Calculated properties

When the reaction Al(N(CH3)3)* → Al* + N(CH3)3* on Al/Sc-terminated Al3Sc(111) is calculated with rev-vdW-DF2 (remark: this method missed its lab check), the E_a from the adsorbed reactant is 0.62 eV.
We ran optB88-vdW//rev-vdW-DF2 on CHCCHC_ad → 2 CHC_ad on Cu(111) (remark: the same calculation in rev-vdW-DF2 missed its lab check) and found that its E_a from the adsorbed reactant is 0.96 eV.
We ran optB88-vdW//rev-vdW-DF2 on the reaction CH3C(CH2)CH3* → CH3C(CH)CH3* + H* on Si-terminated hexagonal MoSi2(10-11) (remark: the same calculation in rev-vdW-DF2 missed its lab check) and found that its E_a from the adsorbed reactant is 0.76 eV and its E_a,app (from the gas-phase reactant) is -0.55 eV.
When the reaction Cu(acac)2* → Cu(acac)* + acac* on Al-terminated θ-CuAl2(001) precovered with 2.7 C2H5 per nm² (1.83 nm² cell, acac: acetylacetonate) is calculated with r2SCAN+rVV10//rev-vdW-DF2 (remark: the same calculation in rev-vdW-DF2 missed its lab check on clean surfaces' barriers; the surface itself rearranges; a bond is so stretched that an adsorbate may be little more than its pieces; it may split as it lands; the saddle has no imaginary mode on a rigid slab), the E_a from the adsorbed reactant is 0.50 eV.
When the reaction Hf(Cp)* → Hf* + (Cp)* on Hf/N-terminated HfN(100) is calculated with r2SCAN+rVV10//rev-vdW-DF2 (remark: the same calculation in rev-vdW-DF2 missed its lab check; the program warned about an electronic state; the saddle has no imaginary mode on a rigid slab; close to its periodic image, so may depend on the cell's size; a much lower path may exist), the E_a from the adsorbed reactant is 1.68 eV.
When the reaction Ti(N(CH3)2)2Cl2* → Ti(N(CH3)2)2Cl* + Cl* on Si-terminated C54-TiSi2(111) is calculated with r2SCAN+rVV10//rev-vdW-DF2 (remark: the same calculation in rev-vdW-DF2 missed its lab check), the E_a from the adsorbed reactant is 0.95 eV and the E_a,app (from the gas-phase reactant) is -0.89 eV.
When the surface step SiCl2CH3(ads) → CH3(ads) + SiCl2(ads) on CsCl-structured RuSi(110) with mixed Ru/Si termination is calculated with RPBE//rev-vdW-DF2, the E_a from the adsorbed reactant is 1.21 eV.
We ran optB88-vdW//rev-vdW-DF2 on acac* → CH3C(O)CHC(CH2)O* + H* on the Co(0001) surface (acac: acetylacetonate) (remark: the same calculation in rev-vdW-DF2 missed its lab check) and found that its E_a from the adsorbed reactant is 0.94 eV.